DFT results

formula, system, functional, remark, initial-state chemical shift of the O 1s binding energy from its mean in the defect-free film [eV], "O 1s binding energy shift without final-state effects, relative to the same atom in the absence of the defect [eV]"
a-InGaZnO4, "O atom (bonded to 1 In, 1 Ga and 2 Zn; 3.50 Å from the defect) at an O vacancy holding one H (charge -1; as H on metal; the missing O was bonded to 1 In, 1 Ga and 1 Zn; nearest metals Ga at 1.4 Å, In at 1.7 Å, Zn at 2.2 Å, Zn at 3.3 Å and In at 3.5 Å)", r2SCAN meta-GGA, "not checked against measurements; a learned potential made the glass; metals trap two of the electrons, and in HSE06 such forms are almost never as stable as charge +1; without the cell's charged background, about 0.2 eV higher per unit of positive charge; with the core hole its sign may differ", -0.16, -0.08